DFT results

Q: What does ωB97M-V/SMD//B3LYP-D4 give for the second intermediate in the aqueous cleavage of the Si-Si bond of SiHF2-SiH3 (a cluster model of silicon) by F⁻ with NH4⁺ (3 further explicit waters, etchant at 1 mol/L, its parts already together, associative path; at this point: with the bond broken and a new group on the center)?
A: The IAO charge on the central Si atom is 1.79 e, the net atomic charge of the leaving Si from IAO population analysis is -0.25 e and the Wiberg bond order of the new Si–O bond is 0.57.

Task: estimate the r²SCAN on HSE06 geometries result for Co_Ti in anatase (titanium dioxide) (charge -2, spin 3/2, about C2 symmetry, nucleus: Ti with 6 O at 1.83 to 2.00 Å, 3.76 Å from the atom with the most spin, mean of 2 alike) (remark: not checked against measurements).
Answer: CQ(⁴⁷Ti) -23.0 MHz

Q: What does r²SCAN give for interstitial B in BN (space group F-43m) (charge 0, C2v symmetry, local vibrational mode: the 3rd highest of 3) (remark: may lie within the host's longitudinal optical band)?
A: The ¹¹B→¹⁰B isotope shift of the harmonic frequency for the defect's B atom is 30.7 cm-1.

Q: What does r²SCAN give for a Ga atom (bonded to 4 O; 2.64 Å from the defect) at interstitial H (charge -1; as a hydroxyl; nearest metals Zn at 2.4 Å, Zn at 2.4 Å, Zn at 2.4 Å, Ga at 2.6 Å and In at 2.7 Å) in a-InGaZnO (In:Ga:Zn = 1:3:2) (remark: not checked against measurements; a learned potential made the glass; metals trap two of the electrons, and in HSE06 such forms are almost never as stable as charge +1; includes a lasting rearrangement of the glass; without the cell's charged background, about 0.2 eV higher per unit of positive charge; with the core hole its sign may differ)?
A: The Ga 1s binding energy shift in the initial-state approximation, relative to the Ga mean in the pristine film is -0.18 eV and the Ga 1s BE shift (initial state only, same atom, defective minus pristine) is 0.06 eV.